First-principles data

Within DD-PBE0, C<sub>8</sub>H<sub>8</sub>Br<sub>4</sub> (space group P2<sub>1</sub>/c, no. 14) (under an applied pressure of 0.5 GPa) is found to have a calculated band gap of 5.64 eV.